crystal  space group  case  theory  remark  result  expt.
BaLiTeF  P4/nmm, tetragonal  -  DFT (LDA)  -  volume 23 Å³/atom  -
Cd2PI  R3m, rhombohedral  under biaxial strain of +1.5% in the (0001) plane  DFT-PBEsol  -  strain normal to the (0001) plane -0.951 %  -
Hg4Sb  R-3m, rhombohedral  lattice parameters set to Hg4As values  DFT-PBEsol  -  density of states within about 0.2 eV of the Fermi level 0.424 states/eV per atom  -
Mg2ZrTiO6  P4/mmm  -  DFT-PBEsol  without LO-TO splitting  highest zone-center phonon 894 cm-1  -
ordered Rb0.5Na0.5BiF4  P2/m, monoclinic  -  DFT-PBEsol  -  mean electronic relative permittivity 2.735  -
ordered Sn0.5Ge0.5Se0.5Te0.5  Pmc21, orthorhombic  under biaxial strain of -1% in the (100) plane  rev-vdW-DF2  -  computed band gap 0.2 eV  -
Ba2YNbO6  Fm-3m, cubic  under biaxial strain of -0.75% in the (001) plane  DFT-PBEsol  doubtful  hole mass (harmonic mean over directions) 1.392 m_e  -
Ti2ZrWSi4  Pm  -  PET-OMat-S (machine-learned potential)  without LO-TO splitting  highest zone-center phonon 440 cm-1  -
ordered Ba0.75Sr0.25SnO3  Pmm2, orthorhombic  -  DFT-PBEsol  -  volume 14 Å³/atom  -
Ca3Al2N4  C2/c  -1% uniaxial strain along [001]  DFT-PBE  -  lattice constant a 10.65 Å; lattice constant b 8.312 Å; lattice constant c 5.487 Å; density 3.150 g/cm³; mean distance to the nearest neighbour 2.093 Å; shortest distance from Al to its first shell of neighbours 1.899 Å  unstrained Ca3Al2N4 (monoclinic, second polymorph): density 3.166 g/cm³ (single crystal, calculated from X-ray cell)
ordered Sc0.25Al0.75N  Cm, monoclinic  42% unlike-species pairs, Cm ordering  r2SCANh  -  computed band gap 4.9 eV  -
Na4Li2MnO4  P42/nmc, tetragonal  -  PBE+U  -  lattice constant a 7.261 Å; lattice constant c 5.296 Å  -